beta-Ga2O3 (C2/m), Sc on Ga's site, octahedral Ga site, neutral, 1e20 defects/cm³ by HSE06 (partly with r²SCAN force constants) + T-matrix and Boltzmann transport (remark: the same calculation in r2SCAN missed its lab check) => ⟨τ_ph-def⁻¹⟩ at 1.5 THz (mass difference only) 0.051 ns⁻¹, ⟨τ_ph-def⁻¹⟩ at 2 THz (mass difference only) 0.18 ns⁻¹, ⟨τ_ph-def⁻¹⟩ at 3 THz (mass difference only) 0.91 ns⁻¹, ⟨τ_ph-def⁻¹⟩ at 4 THz (mass difference only) 6.5 ns⁻¹, ⟨τ_ph-def⁻¹⟩ at 6 THz (mass difference only) 17 ns⁻¹
Co1 Si1 (P213), free-standing (100) slab, 2.41 nm thick,, 44 atomic layers, both surfaces Co/Si-terminated and cleaved 0.87 Å above the next Co/Si layer by PBEsol + non-self-consistent spin-orbit coupling on rescaled r²SCAN geometries (remark: functionals differ widely on its moments) => Fermi-level DOS per atom 0.378 states/(eV atom)
O-vacancy defect near the interface of an amorphous ZrO2 film on amorphous Al2O3, 0.6 Å into the amorphous ZrO2 from interface 1, total charge +1, reaction: H in the O vacancy → the vacancy + H on a nearby anion by HSE06 (remark: one path at one site in one model; not checked against measurements) => activation barrier in the forward direction 2.47 eV, reverse barrier 0.47 eV, reaction energy 1.99 eV
Cu1 Ni2 Sb1 (Fm-3m), at the r2SCAN equilibrium geometry by r²SCAN+SOC + Boltzmann transport with a constant relaxation time (remark: the same calculation in r2SCAN missed its lab check on Hall coefficients for a constant mean free path; the lattice has imaginary phonons at 295 K in one or more functionals) => 295 K ordinary Hall coeff. (low field, − for electrons, + for holes) 0.388 ×10⁻¹⁰ m³/C
α-Al2O3, Sr_Al center, defect charge -1, Sr in a relaxed off-site position, scattering by free carriers excluded, 1e20 defects per cm³ by HSE06 (partly with r²SCAN force constants) + T-matrix and Boltzmann transport (remark: the same calculation in r2SCAN missed its lab check on dopants that give free carriers; the defect's scattering is probably a little low) => κ_lat perpendicular to c at 300 K 26.3 W/m·K, c-axis lattice thermal conductivity κ_L at 300 K 26.9 W/m·K
gas-phase protolysis Si(CH3)3(N(CH3)2) + N2H4 → Si(CH3)3(NHNH2) + HN(CH3)2 by ωB97M-V//ωB97X-D3(BJ) (remark: this method missed its lab check on activation energies) => activation enthalpy ΔH‡ at 298 K for the singlet pathway from isolated reactants 122.8 kJ/mol
Ga1 N1, F_N–F_N pair, charge 0, atom: F with 2 Ga at 1.91 to 2.05 Å and 1 F at 2.46 Å, part of the defect by r²SCAN => ground-state q_Bader(F) -0.83 e
amorphous oxide of In and Ga in the atomic ratio 1:1, O atom (neighbours Ga at 1.88 Å (which has 4 O), In at 2.22 Å (5 O), In at 2.23 Å (6 O), In at 2.37 Å (6 O); 3.46 Å from the defect) at an O vacancy (charge +1; the missing O was bonded to 2 In and 1 Ga; nearest metals In at 1.9 Å, In at 2.0 Å, Ga at 2.3 Å, Ga at 3.6 Å and Ga at 3.6 Å) by LAK on r²SCAN geometries (remark: a learned potential made the glass; this form is never the stable one in HSE06) => N_s↑ − N_s↓ in the atom's PAW sphere 0.005 electrons, p-electron spin moment of the atom within its PAW sphere 0.043 electrons